- orthorhombic Sr5Al2As6 (space group Pbam, No. 55), temp. 600 K: r2SCAN+rVV10 cubic force at classical thermal amplitudes (% of harmonic) 26, percentage of the inverse lifetime of heat-carrying phonons due to four-phonon collisions 10, off-diagonal contribution to lattice thermal conductivity in percent 19
- tetragonal BaSrTi2O6 (space group I4mm, No. 107), hole transport: r2SCAN + SOC Seebeck coefficient α for a doping density of 1e+18/cm³ at 600 K 730 μV K⁻¹, Seebeck coefficient α for a doping density of 1e+19/cm³ at 600 K 532 μV K⁻¹, Seebeck coefficient α for a doping density of 1e+20/cm³ at 600 K 336 μV K⁻¹, Seebeck coefficient α for a doping density of 1e+21/cm³ at 600 K 161 μV K⁻¹